Calculated properties

## monoclinic Mo4WAs3P2 (space group Cm), +2% biaxial strain in the (010) plane
PBE results
longest distance from Mo to its first shell of neighbours: 2.634 Å
strain normal to the (010) plane: -1.575 %

## monoclinic MoNbGe2Si2 (space group Pm), +0.75% biaxial strain in the (001) plane
r²SCAN results
longest distance from Mo to its first shell of neighbours: 2.761 Å
strain normal to the (001) plane: -0.326 %

## Mo7CrN8 (space group Pmm2), +2.4% biaxial strain in the (001) plane
PBEsol results
longest distance from Mo to its first shell of neighbours: 2.248 Å
strain normal to the (001) plane: -1.566 %

## orthorhombic MoW (space group Cmmm), +1.6% biaxial strain in the (100) plane
PBEsol results
longest distance from Mo to its first shell of neighbours: 2.742 Å
strain normal to the (100) plane: -1.183 %

## Hf3MoN4 (space group Pmn21), +1.6% uniaxial strain along [001]
LDA results
longest distance from Mo to its first shell of neighbours: 2.274 Å
mean transverse strain: -0.335 %

## orthorhombic MoWTe4 (space group Pmmn), +0.75% uniaxial strain along [001]
rVV10 results
longest distance from Mo to its first shell of neighbours: 2.774 Å
mean transverse strain: -0.165 %

## monoclinic Re2Mo2S5Se3 (space group Pm), -0.8% uniaxial strain along [010]
PBE+D3(BJ) results
longest distance from Mo to its first shell of neighbours: 2.580 Å
mean transverse strain: 0.201 %

## monoclinic Mo2SSe2Te (space group Cm), at 4 GPa
PBE+D3(BJ) results
longest distance from Mo to its first shell of neighbours: 2.691 Å
change in volume: -6.001 %

## orthorhombic MoZrGeSi3 (space group Amm2)
PBEsol results
longest distance from Mo to its first shell of neighbours: 2.743 Å

## orthorhombic AgMo (space group Cmmm), +0.8% biaxial strain in the (001) plane
PBEsol results
longest distance from Mo to its first shell of neighbours: 3.429 Å
strain normal to the (001) plane: -0.696 %

## orthorhombic ReMo3S8 (space group Pmm2)
PBE+D3(BJ) results
longest distance from Mo to its first shell of neighbours: 2.439 Å

## monoclinic MoWO4 (space group Cm), at 1 GPa
PBE+D3(BJ) results
longest distance from Mo to its first shell of neighbours: 2.058 Å
change in volume: -1.737 %

## MoTa2VO8 (space group Cm), +0.5% biaxial strain in the (001) plane
PBE results
longest distance from Mo to its first shell of neighbours: 1.777 Å
strain normal to the (001) plane: -0.456 %

## orthorhombic Mo2W2NbSi10 (space group Fmmm), -0.8% biaxial strain in the (100) plane
PBEsol results
longest distance from Mo to its first shell of neighbours: 2.620 Å
strain normal to the (100) plane: 0.273 %

## orthorhombic Pt2MoSi3 (space group Pmc21)
PBEsol results
longest distance from Mo to its first shell of neighbours: 2.913 Å

## monoclinic Mo2W2S5Te3 (space group Cm), -1.5% biaxial strain in the (010) plane
PBE+D3(BJ) results
longest distance from Mo to its first shell of neighbours: 2.732 Å
strain normal to the (010) plane: 0.412 %